Computed values

- tetragonal CClN [I4mm, no. 107], at 1.5 GPa: r2SCAN+D3(BJ) calculated band gap 5.37 eV